Calculated properties

1. amorphous In-Zn mixed oxide with a molar In-to-Zn ratio of 5:1, O atom (bonded to 3 In and 1 Zn; 3.90 Å from the defect) at interstitial H (charge -1; as H on metal; nearest metals In at 1.8 Å, In at 2.3 Å, In at 2.5 Å, In at 3.1 Å and In at 3.1 Å): DFT-r2SCAN (remark: such values missed their lab check; a learned potential made the glass; usually not the lowest form at this charge; includes a lasting rearrangement of the glass) C_Q(¹⁷O) 3.72 MHz, asymmetry parameter of the nuclear quadrupole interaction 0.42
2. amorphous Ga-Zn oxide (Ga:Zn = 1:1), O atom (bonded to 2 Ga and 1 Zn; 2.62 Å from the defect) at interstitial H (charge -1; as H on metal; nearest metals Ga at 1.5 Å, Zn at 2.8 Å, Zn at 2.9 Å, Ga at 3.1 Å and Ga at 3.2 Å): HSE06 on r²SCAN geometries (remark: such values missed their lab check; a learned potential made the glass; usually not the lowest form at this charge) C_Q(¹⁷O) 5.21 MHz
3. amorphous In-Ga-Zn-O (In:Ga:Zn = 1:4:1), O atom (bonded to 1 In and 3 Ga; 2.94 Å from the defect) at an O vacancy holding one H (charge -1; as H on metal; the missing O was bonded to 1 In and 2 Ga; nearest metals In at 1.8 Å, Ga at 1.8 Å, Ga at 2.4 Å, Ga at 3.2 Å and Ga at 3.3 Å): LAK on r²SCAN geometries (remark: such values missed their lab check; a learned potential made the glass; metals trap two of the electrons, and in HSE06 such forms are almost never as stable as charge +1) C_Q(¹⁷O) 3.80 MHz
4. amorphous Ga-Zn mixed oxide with a molar Ga-to-Zn ratio of 1:5, O atom (bonded to 4 Zn; 3.48 Å from the defect) at an O vacancy holding one H (charge +1; as H on metal; the missing O was bonded to 2 Ga and 1 Zn; nearest metals Ga at 1.9 Å, Ga at 2.0 Å, Zn at 2.6 Å, Zn at 3.0 Å and Zn at 3.4 Å): LAK on r²SCAN geometries (remark: such values missed their lab check; a learned potential made the glass) C_Q(¹⁷O) -1.63 MHz
5. amorphous In-Ga mixed oxide with a molar In-to-Ga ratio of 1:1, O atom (neighbours Ga at 1.94 Å (which has 3 O), In at 2.13 Å (5 O), In at 2.17 Å (6 O); 2.64 Å from the defect) at an O vacancy holding one H (charge -1; as H on metal; the missing O was bonded to 2 In and 2 Ga; nearest metals Ga at 1.9 Å, In at 2.1 Å, In at 2.2 Å, Ga at 2.3 Å and Ga at 3.6 Å): HSE06 on r²SCAN geometries (remark: such values missed their lab check; a learned potential made the glass; metals trap two of the electrons, and in HSE06 such forms are almost never as stable as charge +1) C_Q(¹⁷O) 5.27 MHz, asymmetry parameter of the nuclear quadrupole interaction 0.18
6. amorphous In-Ga oxide (In:Ga = 1:5), O atom (bonded to 1 In and 2 Ga; 3.71 Å from the defect) at interstitial H (charge +1; as a hydroxyl; nearest metals Ga at 2.4 Å, Ga at 2.5 Å, Ga at 2.6 Å, In at 2.8 Å and Ga at 2.8 Å): HSE06 on r²SCAN geometries (remark: such values missed their lab check; a learned potential made the glass) C_Q(¹⁷O) 4.78 MHz
7. amorphous Ga-Zn oxide (Ga:Zn = 5:1), O atom (bonded to 2 Ga at 1.80 to 1.97 Å), defect-free, quenched sample 6: HSE06 on r²SCAN geometries (remark: such values missed their lab check; a learned potential made the glass) C_Q(¹⁷O) 6.46 MHz
8. amorphous In-Ga mixed oxide with a molar In-to-Ga ratio of 2:1, O atom (bonded to 3 In; 2.92 Å from the defect) at an O vacancy with one H 2.6 Å away (charge -1; as H on metal; the missing O was bonded to 2 In and 1 Ga; the metals nearest to the vacant site are In at 1.4 Å, In at 1.9 Å, Ga at 2.2 Å, In at 3.4 Å and In at 3.4 Å): HSE06 on r²SCAN geometries (remark: such values missed their lab check; a learned potential made the glass; metals trap two of the electrons, and in HSE06 such forms are almost never as stable as charge +1) C_Q(¹⁷O) 3.05 MHz
9. amorphous In-Ga-Zn-O (In:Ga:Zn = 2:1:3), O atom (bonded to 1 In, 1 Ga and 1 Zn; 2.86 Å from the defect) at an O vacancy (charge 0; the missing O was bonded to 1 Ga and 2 Zn; nearest metals Ga at 1.4 Å, Zn at 1.5 Å, Zn at 2.1 Å, Zn at 3.1 Å and In at 3.5 Å): LAK on r²SCAN geometries (remark: such values missed their lab check; a learned potential made the glass) C_Q(¹⁷O) 3.01 MHz
10. amorphous In-Ga-Zn-O (In:Ga:Zn = 3:2:1), O atom (bonded to 2 In and 2 Ga at 1.90 to 2.54 Å), undefected host, quenched structure no. 7: DFT-r2SCAN (remark: such values missed their lab check; a learned potential made the glass) C_Q(¹⁷O) -2.89 MHz, asymmetry parameter of the nuclear quadrupole interaction 0.86
11. amorphous In-Ga mixed oxide with a molar In-to-Ga ratio of 1:2, O atom (bonded to 2 In and 1 Ga at 1.84 to 2.13 Å) (the lower in coupling of 2 such), undefected host, quenched structure no. 8: DFT-r2SCAN (remark: such values missed their lab check; a learned potential made the glass) C_Q(¹⁷O) 5.51 MHz, asymmetry parameter of the nuclear quadrupole interaction 0.18
12. amorphous Ga-Zn mixed oxide with a molar Ga-to-Zn ratio of 1:2, O atom (bonded to 1 Ga and 3 Zn; 3.38 Å from the defect) at an O vacancy holding one H (charge +1; as H on metal; the missing O was bonded to 1 Ga and 2 Zn; nearest metals Ga at 1.8 Å, Zn at 1.9 Å, Zn at 2.6 Å, Zn at 3.4 Å and Ga at 3.4 Å): LAK on r²SCAN geometries (remark: such values missed their lab check; a learned potential made the glass) C_Q(¹⁷O) -1.54 MHz
13. amorphous In-Zn mixed oxide with a molar In-to-Zn ratio of 1:5, O atom (neighbours Zn at 1.96 Å (which has 5 O), Zn at 1.99 Å (4 O), Zn at 2.01 Å (4 O), In at 2.08 Å (4 O); 2.57 Å from the defect) at an O vacancy holding one H (charge -1; as H on metal; the missing O was bonded to 2 In and 1 Zn; nearest metals In at 1.7 Å, Zn at 1.8 Å, In at 2.6 Å, Zn at 2.8 Å and In at 3.0 Å): DFT-r2SCAN (remark: such values missed their lab check; a learned potential made the glass; it may ionize in a larger cell; metals trap two of the electrons, and in HSE06 such forms are almost never as stable as charge +1) C_Q(¹⁷O) 1.27 MHz, asymmetry parameter of the nuclear quadrupole interaction 0.21
14. amorphous Ga-Zn mixed oxide with a molar Ga-to-Zn ratio of 2:1, O atom (bonded to 1 Ga and 2 Zn; 2.88 Å from the defect) at an O vacancy holding one H (charge +1; as H on metal; the missing O was bonded to 3 Ga; nearest metals Ga at 1.6 Å, Ga at 2.2 Å, Ga at 2.7 Å, Zn at 3.2 Å and Ga at 3.5 Å): LAK on r²SCAN geometries (remark: such values missed their lab check; a learned potential made the glass) C_Q(¹⁷O) 4.48 MHz
15. amorphous Ga2O3, O atom (bonded to 3 Ga; 2.75 Å from the defect) at an O vacancy with one H 3.0 Å away (charge -1; as H on metal; the missing O was bonded to 3 Ga; the metals nearest to the vacant site are Ga at 1.5 Å, Ga at 1.8 Å, Ga at 2.3 Å, Ga at 3.2 Å and Ga at 3.5 Å): HSE06 on r²SCAN geometries (remark: such values missed their lab check; a learned potential made the glass; metals trap two of the electrons) C_Q(¹⁷O) 6.31 MHz
16. amorphous In-Ga-Zn-O (In:Ga:Zn = 1:3:2), O atom (bonded to 1 Ga and 3 Zn; 2.32 Å from the defect) at interstitial H (charge -1; as H on metal; nearest metals Ga at 1.6 Å, Zn at 2.3 Å, Zn at 2.4 Å, Ga at 2.7 Å and Zn at 3.1 Å): DFT-r2SCAN (remark: such values missed their lab check; a learned potential made the glass; usually not the lowest form at this charge) C_Q(¹⁷O) 2.87 MHz, asymmetry parameter of the nuclear quadrupole interaction 0.82
17. amorphous In-Zn oxide (In:Zn = 1:3), O atom (bonded to 1 In and 3 Zn; 3.89 Å from the defect) at interstitial H (charge +1; as a hydroxyl; nearest metals Zn at 2.2 Å, Zn at 2.3 Å, Zn at 2.5 Å, Zn at 2.7 Å and Zn at 2.7 Å): DFT-r2SCAN (remark: such values missed their lab check; a learned potential made the glass) C_Q(¹⁷O) -2.17 MHz, asymmetry parameter of the nuclear quadrupole interaction 0.41
18. amorphous In-Ga-Zn oxide (In:Ga:Zn = 2:3:1), O atom (bonded to 1 In and 2 Ga; 3.11 Å from the defect) at an O vacancy (charge +2; the missing O was bonded to 2 In, 1 Ga and 1 Zn; nearest metals In at 2.3 Å, In at 2.6 Å, Zn at 2.7 Å, Ga at 2.7 Å and In at 3.4 Å): DFT-r2SCAN (remark: such values missed their lab check; a learned potential made the glass) C_Q(¹⁷O) 4.84 MHz, asymmetry parameter of the nuclear quadrupole interaction 0.38
19. amorphous In-Zn mixed oxide with a molar In-to-Zn ratio of 1:2, O atom (bonded to 2 In and 2 Zn; 3.12 Å from the defect) at an O vacancy holding one H (charge +1; as H on metal; the missing O was bonded to 3 Zn; nearest metals Zn at 1.7 Å, Zn at 1.8 Å, Zn at 2.7 Å, Zn at 2.9 Å and Zn at 3.2 Å): HSE06 on r²SCAN geometries (remark: such values missed their lab check; a learned potential made the glass) C_Q(¹⁷O) -1.89 MHz
20. amorphous InGaZnO4, O atom (bonded to 1 In, 1 Ga and 1 Zn; 3.56 Å from the defect) at an O vacancy with one H 2.1 Å away (charge -1; as H on metal; the missing O was bonded to 1 Ga and 2 Zn; the metals nearest to the vacant site are Zn at 1.4 Å, Ga at 1.6 Å, Zn at 2.8 Å, Zn at 3.4 Å and Zn at 3.6 Å): LAK on r²SCAN geometries (remark: such values missed their lab check; a learned potential made the glass; metals trap two of the electrons, and in HSE06 such forms are almost never as stable as charge +1) C_Q(¹⁷O) 4.67 MHz
21. amorphous In-Ga oxide (In:Ga = 3:1), O atom (bonded to 3 In and 1 Ga; 3.12 Å from the defect) at an O vacancy with one H 2.6 Å away (charge -1; as H on metal; the missing O was bonded to 3 In; the metals nearest to the vacant site are In at 1.6 Å, In at 2.2 Å, In at 2.5 Å, In at 2.8 Å and Ga at 3.0 Å): LAK on r²SCAN geometries (remark: such values missed their lab check; a learned potential made the glass; it may ionize in a larger cell; metals trap two of the electrons, and in HSE06 such forms are almost never as stable as charge +1) C_Q(¹⁷O) 2.71 MHz
22. amorphous In-Ga-Zn-O (In:Ga:Zn = 1:2:1), O atom (bonded to 1 In and 2 Ga at 1.86 to 2.25 Å), undefected host, quenched structure no. 7: HSE06 on r²SCAN geometries (remark: such values missed their lab check; a learned potential made the glass) C_Q(¹⁷O) 5.88 MHz
23. amorphous In-Ga-Zn-O (In:Ga:Zn = 1:3:6), O atom (bonded to 4 Zn at 1.91 to 1.98 Å), undefected host, quenched structure no. 8: HSE06 on r²SCAN geometries (remark: such values missed their lab check; a learned potential made the glass) C_Q(¹⁷O) 1.30 MHz